Calculated properties

* Al₃P₂As in I4̄m2: SCAN computed widest gap near the Fermi level 1.767 eV, computed gap between filled and empty levels 1.767 eV
* ZnSiN2 in P3m1, (11-20) surface, 9.2 Å film: MACE-MPA-0+D3(BJ) (machine-learned potential) surface energy 1.39 J/m2